Simulation summary

* Hf2Ni (space group I4/mcm), (101) surface, no spin: DFT (r2SCAN) surface energy 2.0 J/m2